DFT results

We ran PBE0@PBE on the CuPt-ordered GaP0.5As0.5 (11-20) surface (8.0 Å thick film) and found that its E_vac − E_VBM is 5.87 eV.
When the (0001) surface of FeCo2 (P-3m1) (18.2 Å film) is calculated with MEAM (force field), the γ_surf is 1.91 J/m².
When the NiPtFe2 (0 1 0) surface (C2/m) (5.4 Å thick film) is calculated with PBE, the vacuum work function is 4.50 eV.
When a neutral S vacancy in spinel FeCr2S4 (Fd-3m) (28-atom cell, from the pure elements) is calculated with PBE, the energy of formation is 2.94 eV.
Experiment gives the (001) surface of Cu (Fm-3m) a work function of 4.59 eV (fcc, single crystal, (001) face). We ran r2SCAN on the (001) surface of Cu (Fm-3m) (8.9 Å film) and found that its vacuum work function is 4.43 eV.
We ran PBEsol on the AlIn2P2As (0 1 0) surface (Cm) (4.1 Å thick film) and found that its calculated Eg is 1.78 eV.
We ran PBE on neutral interstitial carbon in MoN (molybdenum mononitride) (P6_3/mmc) (32-site supercell) and found that its density of states N(E) averaged over approximately EF ± 0.4 eV is 0.372 states/eV per atom.
We ran PBE on a rubidium-for-potassium substitution in CaKCO3F (P-6m2) (substitution level 1/4) and found that its lattice constant a is 5.175 Å, its c-axis lattice parameter is 4.530 Å, its average nearest-neighbor distance at the 9-coordinate dopant site is 2.923 Å and its per-atom volume change ΔV/V0 is 1.169 %.